Computed values

r²SCAN+rVV10 run on Cs2Ce2PuS6 (space group C2/m) finished: states at the Fermi level = 1.14 per eV per atom
hybrid DFT (HSE06) run on inverse weberite MnGaF5·2H2O finished: calculated least direct gap = 5.02 eV